DFT results

1. SnWO5 (Amm2, orthorhombic): PBEsol volume 14.0 Å3/atom
2. RuNiCuAl3 (Cmcm, orthorhombic): PBEsol volume 12.9 Å3/atom
3. Si2GeSn (P-4m2, tetragonal), under biaxial strain of -1.2% in the (001) plane: PBE volume 24.7 Å3/atom
4. TiSiC2 (P3m1, trigonal), -1.6% uniaxial strain parallel to [1-100]: PBE volume 11.7 Å3/atom